DFT results

atomic H adsorbed on α-cristobalite SiO2(101) with 4.9 OCH3 per nm², coverage 0.61 per nm², reacted: CH4 (with CH3 from the surface, unbound) / HSE06-D3//r2SCAN+rVV10 (remark: not checked against measurements; other products may be lower) / reactive adsorption energy relative to the gas-phase molecule (negative = exothermic): -1.62 eV